crystal	space group	system	theory	density of electronic states g(E) within roughly 0.4 eV on either side of the Fermi level [states/eV per atom]
O₅Sc₆	C2/m, #12	neutral O vacancy (site 2 of 3), 33-atom cell	HISS	0.398